DFT results

AgCuGa2O4 (P-6m2), Sr dopant on an Ag site; hybrid DFT (HSE06); charge-state transition level (+/0) referenced to the VBM: 1.58 eV; charge-state transition level (+/0) under the CBM: 0.06 eV
4H-silicon carbide (P63mc), Be dopant on a C site, site 2a: 0 0 0.19; DD-RSH-CAM (remark: further charges may be stable); charge-state transition level (4+/3+) referenced to the VBM: 0.90 eV; charge-state transition level (4+/3+) under the CBM: 2.46 eV; charge-state transition level (3+/2+) referenced to the VBM: 1.05 eV; charge-state transition level (3+/2+) under the CBM: 2.30 eV; charge-state transition level (2+/0) referenced to the VBM: 1.22 eV; charge-state transition level (2+/0) under the CBM: 2.14 eV
B-Ta2O5 (C2/c), Au on Ta's site; r2SCAN with HSE06 band edges; charge-state transition level (2-/3-) referenced to the VBM: 3.18 eV; charge-state transition level (2-/3-) under the CBM: 1.51 eV; charge-state transition level (3-/4-) referenced to the VBM: 3.29 eV; charge-state transition level (3-/4-) under the CBM: 1.40 eV
F7SnY (P21/c), Sn-on-Y antisite defect; r2SCAN with HSE06 band edges; charge-state transition level (+/0) referenced to the VBM: 4.98 eV; charge-state transition level (+/0) under the CBM: 2.69 eV; charge-state transition level (0/-) referenced to the VBM: 5.16 eV; charge-state transition level (0/-) under the CBM: 2.50 eV